First-principles data

Task: estimate the DFT-PBEsol result for a H_{i}⁰ center in ReO3-type WO3 (cell size N_atoms = 32) (remark: doubtful).
Answer: largest spin moment on one atom 0.243 μB

Task: estimate the revTPSS result for SrYTiB2O7 (No. 146).
Answer: largest spin moment on one atom 0.837 μB

Task: estimate the DFT (r2SCAN) result for the (110) surface of Cs3CoF6 (Fm-3m) (10.2 Å film) (remark: not the ground state; doubtful: the run may have ended in a false, metastable or unconverged electronic or spin state).
Answer: largest spin moment on one atom 3.105 μB

Task: estimate the DFT (r2SCAN) result for a neutral Sb vacancy in GdSb (Fm-3m) (32-atom cell).
Answer: largest spin moment on one atom 7.094 μB

Task: estimate the B3LYP result for a V_{Si}⁰ center in Ge2Si (No. 12) (36-atom supercell under +0.5% (001) biaxial strain ({311} of the parent cubic lattice)).
Answer: largest spin moment on one atom 0.150 μB

Task: estimate the DFT (LDA) result for the CoPd2Ni (110) surface (No. 47) (thickness t = 6.4 Å) (remark: doubtful: the cells may differ in a second way, such as a distortion that only some of them made, so their differences needn't come from the stated change).
Answer: largest spin moment on one atom 1.918 μB

Task: estimate the DFT (r2SCAN) result for a 2D sheet of MnBi2Te4.
Answer: largest spin moment on one atom 4.229 μB

Q: What does WC give for a Ti_{Sb} center (6-fold site) in a sheet of Bi2Sb2S3Te3 (on 1 of 4 sublattice sites)?
A: The largest spin moment on one atom is 0.577 μB.

Q: What does DFT-PBEsol give for a neutral N vacancy in Ge3N4 (I-43d) (28-atom cell)?
A: The largest spin moment on one atom is 0.106 μB.

Task: estimate the DFT-PBEsol result for the (001) surface of RbFeS2 (C2/c) (4.8 Å film).
Answer: largest spin moment on one atom 2.300 μB

Task: estimate the hybrid DFT (HSE06) result for alpha-Sr2VO4.
Answer: largest spin moment on one atom 0.818 μB

Task: estimate the DFT-PBEsol result for the NiCuO4 (110) surface (No. 74) (thickness t = 4.0 Å).
Answer: largest spin moment on one atom 0.268 μB

Task: estimate the hybrid DFT (HSE06) result for the LiCu2F5 (001) surface (No. 63) (thickness t = 9.7 Å).
Answer: largest spin moment on one atom 0.827 μB

Task: estimate the DFT-PBE result for the WTiO4 (100) surface (No. 44) (thickness t = 8.0 Å).
Answer: largest spin moment on one atom 0.762 μB

Q: What does DFT-PBEsol give for the KFeCl3 (001) surface (No. 62) (thickness t = 7.1 Å)?
A: The largest spin moment on one atom is 3.397 μB.

Task: estimate the HSEsol result for TiHf2NbO8 (No. 12).
Answer: largest spin moment on one atom 0.663 μB

Q: What does hybrid DFT (HSE06) give for Ge4ZrNbTi2O16 (I222)?
A: The largest spin moment on one atom is 0.219 μB.

Q: What does DFT-PBEsol give for Rb4MoS4 (No. 215)?
A: The largest spin moment on one atom is 1.339 μB.

Task: estimate the DFT-PBEsol result for a W_{Nb} center in Li2TaNbO6 (No. 146) (on 1 of 4 sublattice sites) (remark: doubtful).
Answer: largest spin moment on one atom 0.590 μB

Q: What does DFT (r2SCAN) give for Na8Li4Mn2BrCl15 (No. 115)?
A: The largest spin moment on one atom is 4.463 μB.

Task: estimate the DFT-PBEsol result for LaTi2BiO6 (No. 25).
Answer: largest spin moment on one atom 0.142 μB

Q: What does DFT-PBE give for a V_{F}⁰ center (3-fold site) in LiCoF4 (No. 14) (cell size N_atoms = 36) (remark: not the ground state)?
A: The largest spin moment on one atom is 2.903 μB.

Task: estimate the DFT-PBE result for the Fe3Co2 (0001) surface (No. 166) (thickness t = 4.1 Å).
Answer: largest spin moment on one atom 2.693 μB

Q: What does DFT-PBEsol give for the FeAlF5 (100) surface (No. 71) (thickness t = 7.2 Å)?
A: The largest spin moment on one atom is 3.300 μB.